DFT results

Ag2Pd5Se (space group I4mm), in the Pd5Ag2Te lattice
functional: r²SCAN
compression modulus: 108 GPa

ordered Mg0.5Hg0.25Zn0.25Se0.25Te0.75 (space group P1)
functional: HSE
formation enthalpy: -0.79 eV/atom